Within HISS, a silicon dangling bond back-bonded to three oxygen atoms near the interface of SiO2 with Si0.75Ge0.25(110) coherently strained to Si (4.3 Å into the amorphous SiO2 from interface 2, total charge 0, reaction: Si-H + NH3 → Si-NH2 + H2) (remark: one path at one site in one model; an end point may not be fully relaxed; may include a change elsewhere in the stack; the path dips below its start; the reactants have a lower arrangement; not checked against measurements) is found to have an energy of the initial state relative to the neutral passivated site alone and NH3 in the gas of 0.73 eV.